Calculated properties

Compound & System & Method & Remark & Result \\
\hline
the reaction cyclo[C(C(C)(CH2))CHCHC(CO)CHCH]* → cyclo[C(CC)CHCHC(CO)CHCH]* + CH2* on Ru(10-11) & - & RPBE//rev-vdW-DF2 & not checked against measurements & energy of reaction with all species adsorbed separately 0.11 eV \\
the reaction IrO(CH2CHCH2)* → Ir(CH2CHCH2)* + O* on Ir(211) & - & optB88-vdW//rev-vdW-DF2 & this method puts whole depositions too far uphill & energy of reaction with all species adsorbed separately -0.74 eV \\
dissociation step *MoO(CH$_{3}$) → *MoO + *CH$_{3}$ on the (110) facet of Mo & - & optB88-vdW//rev-vdW-DF2 & this method puts whole depositions too far uphill & energy of reaction with all species adsorbed separately 0.09 eV \\
amorphous SiO$_{2}$ surface with an OH density of 4.1 nm⁻² & reaction O-H* + AlMe2(OiPr) → O-AlMe(OiPr)* + CH4 (AlMe2(OiPr) = isopropoxodimethylaluminium) at a full inhibitor layer of acetic acid (bound by AcOH + OH* → C2H3O2* + H2O; 3.4 per nm²), slab cell with a surface area of 1.45 nm² & optB88-vdW//r2SCAN+rVV10 & not checked against measurements; one patch of a glass that a learned potential made; the slab has a lower form & energy change of reaction from isolated reactants to adsorbed products -2.67 eV \\
Ge(001)-2x1:H & reaction Si (second layer) + Ge (top layer) → Si (top layer) + Ge (second layer) (direct exchange between the top two layers; the two bonded atoms swap places directly, with no adatom or vacancy to help), lateral cell area of 2.56 nm² & HSE06-D3(BJ)//r2SCAN+rVV10 & not checked against measurements & energy change of the reaction -0.12 eV \\
decomposition of chemisorbed or physisorbed Al(C$_{2}$H$_{5}$)$_{2}$F to surface-bound Al(C$_{2}$H$_{5}$)$_{2}$ and F on Al/Ni-terminated NiAl(110) & - & rev-vdW-DF2 & this method puts whole depositions too far uphill & energy of reaction with all species adsorbed separately 0.58 eV \\
AlHCl* → AlCl* + H* on the Al-terminated θ-CuAl$_{2}$(001) surface & - & RPBE//rev-vdW-DF2 & this method puts whole depositions too far uphill & energy of reaction with all species adsorbed separately 0.44 eV \\
bare TiN(100) & reaction HfCpCl3 → Hf(C5H5)Cl2* + Cl* (HfCpCl3 = trichloro(cyclopentadienyl)hafnium), 1.16 nm² cell & RPBE//r2SCAN+rVV10 & not checked against measurements & energy change of reaction from isolated reactants to adsorbed products -0.15 eV \\